DFT results

r2SCAN meta-GGA predicts that LiK<sub>3</sub>Si<sub>4</sub> in Pnma (temp. 300 K) has a third-order force as a percentage of the second-order force for classical thermal displacements of 23, a four-phonon percentage of the total scattering rate of heat-carrying phonons of 11 and a percentage contribution of tunneling to thermal conductivity of 35.
r2SCAN meta-GGA predicts that ErSeO<sub>3</sub>F in P2<sub>1</sub>/c (temp. 600 K) has a third-order force as a percentage of the second-order force for classical thermal displacements of 21, a four-phonon percentage of the total scattering rate of heat-carrying phonons of 12 and a percentage contribution of tunneling to thermal conductivity of 26.
r2SCAN meta-GGA gives Ti<sub>6</sub>O in P-31m (temp. 600 K) a third-order force as a percentage of the second-order force for classical thermal displacements of 21, a four-phonon percentage of the total scattering rate of heat-carrying phonons of 7 and a percentage contribution of tunneling to thermal conductivity of 4.
r²SCAN+rVV10 gives WCu<sub>2</sub>Se<sub>4</sub> in I-42m (temp. 300 K) a third-order force as a percentage of the second-order force for classical thermal displacements of 17, a four-phonon percentage of the total scattering rate of heat-carrying phonons of 11 and a percentage contribution of tunneling to thermal conductivity of 1.
r2SCAN meta-GGA gives CaGe<sub>4</sub>O<sub>9</sub> in C2 (temp. 600 K) a third-order force as a percentage of the second-order force for classical thermal displacements of 20, a four-phonon percentage of the total scattering rate of heat-carrying phonons of 10 and a percentage contribution of tunneling to thermal conductivity of 25.
r²SCAN+rVV10 predicts that chalcopyrite ZnSnAs2 in I-42d (at 300 K) has a third-order force as a percentage of the second-order force for classical thermal displacements of 18, a four-phonon percentage of the total scattering rate of heat-carrying phonons of 12 and a percentage contribution of tunneling to thermal conductivity of 1.
r²SCAN+rVV10 predicts that Cu2WS4 in P-42m (at 600 K) has a third-order force as a percentage of the second-order force for classical thermal displacements of 24, a four-phonon percentage of the total scattering rate of heat-carrying phonons of 18 and a percentage contribution of tunneling to thermal conductivity of 4.
r²SCAN+rVV10 gives SbAsP<sub>2</sub> in Cm (temp. 300 K) a third-order force as a percentage of the second-order force for classical thermal displacements of 16, a four-phonon percentage of the total scattering rate of heat-carrying phonons of 9 and a percentage contribution of tunneling to thermal conductivity of 0.00.
r2SCAN meta-GGA gives BiLiF<sub>6</sub> in R-3 (temp. 300 K) a third-order force as a percentage of the second-order force for classical thermal displacements of 20, a four-phonon percentage of the total scattering rate of heat-carrying phonons of 14 and a percentage contribution of tunneling to thermal conductivity of 14.
r2SCAN meta-GGA predicts that CoLa<sub>2</sub>BaS<sub>5</sub> in I4/mcm (temp. 300 K) has a third-order force as a percentage of the second-order force for classical thermal displacements of 18, a four-phonon percentage of the total scattering rate of heat-carrying phonons of 8 and a percentage contribution of tunneling to thermal conductivity of 15.
r2SCAN meta-GGA predicts that Y<sub>2</sub>CSe in R3m (temp. 300 K) has a third-order force as a percentage of the second-order force for classical thermal displacements of 13, a four-phonon percentage of the total scattering rate of heat-carrying phonons of 6 and a percentage contribution of tunneling to thermal conductivity of 1.
r²SCAN+U predicts that Ba3Fe2PdO9 in P-3m1 (at 300 K) has a third-order force as a percentage of the second-order force for classical thermal displacements of 20, a four-phonon percentage of the total scattering rate of heat-carrying phonons of 7 and a percentage contribution of tunneling to thermal conductivity of 22.